Computed values

Q: What does r2SCAN+rVV10 give for a perovskite cell of 4 SrTiO3 units with co-substitution of 1 Ti by In and 1 O by F (lowest-energy configuration found, zero stress, space group P1, pseudocubic axes with a ≤ b ≤ c) (remark: this method missed its lab check; the cell is polar, so this may be a frozen ferroelectric's response; omits the quantum motion that keeps real SrTiO3 non-polar)?
A: The soft-mode frequency along a is 41 cm-1, the soft-mode frequency along b is 109 cm-1, the soft-mode frequency along c is 156 cm-1, the soft-mode share of the ionic permittivity along a is 0.11, the soft-mode share of the ionic permittivity along b is 0.13 and the soft-mode share of the ionic permittivity along c is 0.23.

Q: What does DD-r2SCAN give for a substitutional palladium impurity at the zirconium site (Pd_Zr) in monoclinic ZrO2 (ground-state configuration in each charge state) (remark: the supercell may bias an open shell's anisotropy; not checked against measurements)?
A: The slope of the formation energy with tensile biaxial strain in the (001) plane (charge -1, Fermi level at the valence band top) is -36 meV/% and the slope of the formation energy with tensile strain under uniaxial stress along [100] (charge -1, Fermi level at the valence band top) is -71 meV/%.

Task: estimate the HSE06 + transition-state theory with a kT/h prefactor result for an N dangling bond (backed by two Si) near the interface of Si2N2O on Si(001) (0.9 Å into the amorphous Si2N2O from interface 1, total charge 0, reaction: N• + H2 → N-H + H) (remark: one path at one site in one model; the dangling bond's spin starts on another atom; the released atom ends up bonded, not free; an end point may not be fully relaxed; more than one step, with one saddle converged; not checked against measurements).
Answer: log10 of the zero-point-corrected forward rate per second (at 125 °C) 1.5 and log10 of the zero-point-corrected forward rate per second (at 400 °C) 6.4

Q: What does r²SCAN give for W substitution for Si at the (011) TB of C54 TiSi2 (substitutional on the Si sublattice, 1.1 Å from the grain-boundary plane, coverage 1 atom per 1.13 nm², cell with a shortest and c longest) (remark: not checked against measurements)?
A: The segregation energy from a substitutional site in bulk TiSi2 (negative if bound) is -0.32 eV.

Task: estimate the ωB97M-V//ωB97X-D3(BJ) result for the gas-phase dissociation AlMe(NH3) → AlMe + NH3 (remark: not checked against measurements).
Answer: bond dissociation energy at 0 K 0.39 eV

Q: What does DD-r2SCAN give for the vacancy-silicon pair (V_O–Si_Y) in cubic Y2O3 (Ia-3) (ground-state configuration in each charge state) (remark: the supercell may bias an open shell's anisotropy; not checked against measurements)?
A: The slope of the formation energy with tensile biaxial strain in the (001) plane (charge +2, Fermi level at the valence band top, minimum over orientations) is 104 meV/%, the slope of the formation energy with tensile biaxial strain in the (001) plane (charge +2, Fermi level at the valence band top, maximum over orientations) is 148 meV/%, the slope of the formation energy with tensile strain under uniaxial stress along [110] (charge +2, Fermi level at the valence band top, minimum over orientations) is 22 meV/% and the slope of the formation energy with tensile strain under uniaxial stress along [110] (charge +2, Fermi level at the valence band top, maximum over orientations) is 83 meV/%.

Task: estimate the PBE0-D3(BJ)//ωB97X-D3(BJ) result for the gas-phase dissociation AlMe(OH2) → AlMe + H2O (remark: not checked against measurements).
Answer: bond dissociation energy at 0 K 0.31 eV

Task: estimate the DD-r2SCAN result for a substitutional iridium impurity at the aluminum site (Ir_Al) in α-Al2O3 (total spin moment of 3 μB in the +3 charge state and 2 μB in the +2 charge state) (remark: such values missed their lab check).
Answer: relaxation energy (charge +3, from the geometry of charge +2) 1.04 eV, Huang Rhys factor (charge +3, from the geometry of charge +2) 13, effective phonon energy (charge +3, along the +3/+2 configuration coordinate) 69 meV, relaxation energy (charge +2, from the geometry of charge +3) 1.07 eV, Huang Rhys factor (charge +2, from the geometry of charge +3) 13 and effective phonon energy (charge +2, along the +3/+2 configuration coordinate) 70 meV

Task: estimate the transition-state theory on optB88-vdW//r2SCAN+rVV10 result for the reaction SiMe2(C2H4CF3)(NMe2) → C7H15F3NSi* + H* (by C-H scission; SiMe2(C2H4CF3)(NMe2) = (dimethylamino)dimethyl(3,3,3-trifluoropropyl)silane) on clean Mo(110) (surface cell area 1.12 nm², p = 10 Pa) (remark: r2SCAN+rVV10 missed its lab check on sticking probabilities).
Answer: Arrhenius activation energy of the reaction from the adsorbed state (250 °C) 0.38 eV, log10 of the rate constant of the reaction from the adsorbed state in s⁻¹ (250 °C) 8.8, log10 of the reverse rate constant in s⁻¹ (250 °C) 2.4 and log10 of the reaction probability per collision (250 °C) 0.0

Task: estimate the r2SCAN+rVV10//rev-vdW-DF2 result for CH-covered Ni/Si-terminated NiSi(111) (surface cell area 1.16 nm²) (remark: not checked against measurements; the surface itself rearranges; lies above a mixture of thinner and denser layers in rev-vdW-DF2).
Answer: mean formation energy per adsorbate (8.6 per nm², against CH4(g) and H2(g)) 1.33 eV

Task: estimate the HSE06 (partly with r2SCAN force constants) + T-matrix and Boltzmann transport result for a substitutional tungsten impurity at the boron site (W_B) in cubic BAs (F-43m) (q = -1, W relaxed off-site to a vacancy–interstitial-like geometry, no electron–phonon scattering, defect density 1e20 cm⁻³) (remark: the same calculation in r2SCAN missed its lab check on dopants that give free carriers; rough, as its electronic state depends on the k-points; rough, as it relaxed to another structure than r2SCAN's; that move may be an artifact of one k-point).
Answer: mean phonon-defect scattering rate (1.5 THz) 2.9 ns⁻¹, mean phonon-defect scattering rate (2 THz) 13 ns⁻¹, mean phonon-defect scattering rate (3 THz) 230 ns⁻¹, mean phonon-defect scattering rate (4 THz) 250 ns⁻¹, mean phonon-defect scattering rate (6 THz) 170 ns⁻¹ and mean phonon-defect scattering rate (8 THz) 150 ns⁻¹

Q: What does r2SCAN+rVV10 give for the reaction Si-O + HBr → Si-Br + H-O of one molecule with one Si-O bond in OSG (SiCOH) with two methyl groups per three Si atoms (modeled as Si27C18O45H54) (final state, one site selected for a low TS, site geometry: d(Si–O) = 1.65 Å, ∠Si–O–Si = 127°, neighbors: 3 O + 1 C (attacked Si), 2 Si (leaving O)) (remark: the glass is a bond-switching model)?
A: The Bader charge of the attacked Si is 3.03 e, the Bader charge of the leaving O is -1.46 e, the Bader charge of the molecule's Br is -0.70 e and the Bader charge of the transferred H is 0.62 e.

Q: What does B3LYP-D4/C-PCM give for the second transition state in the aqueous cleavage of the Si-O bond of SiF3-OSi(NH2)3 (a cluster model of silicon oxynitride) by F⁻ (3 further explicit waters, etchant at 1 mol/L, associative path; at this point: Si-O forms)?
A: The Si-O distance (bond to the leaving group) is 1.670 Å, the magnitude of the imaginary frequency is 104 cm-1, the Si-O distance (forming bond) is 2.783 Å and the angle between the forming bond and the bond to the leaving group is 79 degrees.

Task: estimate the CCSD(T)//ωB97X-D3(BJ) result for the gas-phase ion-pair formation e⁻ + GeH2(NCMe) → GeH(NCMe)⁺ + H⁻ + e⁻ (NCMe: acetonitrile) (remark: not checked against measurements).
Answer: thermochemical threshold energy at 0 K 8.35 eV

Task: estimate the DD-r2SCAN result for iridium in an interstitial position (Ir_i) in monoclinic HfO2 (total spin moment of 0 μB in the +3 charge state and 1 μB in the +2 charge state) (remark: a lower electronic state was found; such values missed their lab check).
Answer: emission width at 0 K (electron capture at charge +3) 0.69 eV

Q: What does rev-vdW-DF2 give for *Al(CH3)2 + *RuF5 → *Al(CH3)2F + *RuF4 on Al-terminated RuAl(100) (remark: this method missed its lab check; a lower minimum lies just before the saddle)?
A: The activation barrier from the separately adsorbed reactants is 0.36 eV.